crystal & space group & case & theory & result \\
\hline
zincblende MgS & - & Mg-site Ag & the study of a defect (r2SCAN, along one configuration coordinate) & width of the defect's emission band at half its height, at 300 K 0.37 eV; defect's Huang-Rhys factor 9.5 \\
MgBeSi2P4 & I-4 & Bi on Si's site & the study of a defect (r2SCAN, along one configuration coordinate) & width of the defect's emission band at half its height, at 300 K 0.23 eV; defect's Huang-Rhys factor 4.0 \\
BeSnAsP & Cc & Sb on Sn's site & the study of a defect (r2SCAN, along one configuration coordinate) & width of the defect's emission band at half its height, at 300 K 0.16 eV \\
Pb3TiO5 & P21 & Pb-site K & the study of a defect (r2SCAN, along one configuration coordinate) & width of the defect's emission band at half its height, at 300 K 0.56 eV; defect's Huang-Rhys factor 13.8 \\
Zn2WO4 & C2/c & Zn-site Ag & the study of a defect (r2SCAN, along one configuration coordinate) & width of the defect's emission band at half its height, at 300 K 0.39 eV; defect's Huang-Rhys factor 14.6 \\
ZnInAsSe & R3m & As-site Sn & the study of a defect (r2SCAN+rVV10, along one configuration coordinate) & width of the defect's emission band at half its height, at 300 K 0.23 eV; defect's Huang-Rhys factor 9.8 \\
beta-V2O5 & P21/m & Zr on V's site & the study of a defect (r2SCAN+rVV10, along one configuration coordinate) & width of the defect's emission band at half its height, at 300 K 0.64 eV; defect's Huang-Rhys factor 13.8 \\
orthorhombic YF3 & Pnma & Y-site Cd & the study of a defect (r2SCAN, along one configuration coordinate) & width of the defect's emission band at half its height, at 300 K 1.00 eV; defect's Huang-Rhys factor 48.9 \\